Au2CuSi (P4/mmm)
functional: r2SCAN meta-GGA
E_f: 0.14 eV/atom

Ag2HPS4 (No. 1)
functional: r2SCAN meta-GGA
lowest zone-centre optic mode frequency (negative when imaginary): 35.33 1/cm
relative permittivity ε_r (electronic contribution, averaged over directions): 5.710
directionally averaged long-wavelength refractive index: 2.389